First-principles data

revTPSS run on Ni₄GeSi (Pmn2₁, no. 31), interstitial C atom (remark: in a cell of 24 atoms) finished: C–host binding energy for a single guest atom = -2.58 eV, ΔV_rel(C_i) = 8.0 Å^3
r²SCAN+rVV10 run on Tl2ThTe3 (Fddd) finished: ρ_calc = 7.69 g/cm³, energy relative to the most stable decomposition products = -36 meV atom⁻¹, cohesive energy Ec = 4.02 eV atom⁻¹
r²SCAN+rVV10 run on CsSi (C2/c) finished: ρ_calc = 3.49 g/cm³, energy relative to the most stable decomposition products = 10 meV atom⁻¹, cohesive energy Ec = 2.98 eV atom⁻¹
r²SCAN run on Mg₃CdO₄ (Pmmm, no. 47) finished: K0 = 160 GPa
LDA run on Rh₃SnGe₂ (P6/mmm, no. 191) finished: ρ_calc = 9.57 g/cm³, energy relative to the most stable decomposition products = 81 meV atom⁻¹, N(EF) = 0.29 per eV per atom
r²SCAN run on Sc₂Pd₆Be (Fm-3m, no. 225) finished: ρ_calc = 9.00 g/cm³, energy relative to the most stable decomposition products = -8 meV atom⁻¹, cohesive energy Ec = 4.89 eV atom⁻¹, N(EF) = 0.14 per eV per atom
r²SCAN+rVV10 run on NaRu₄Ga₂Al₃ (P4/mmm, no. 123) finished: ρ_calc = 7.36 g/cm³, cohesive energy Ec = 4.99 eV atom⁻¹, N(EF) = 0.641 per eV per atom
r²SCAN run on Ba3Co4Al17 (Cmmm) finished: net spin moment = 0.00 Bohr magnetons per atom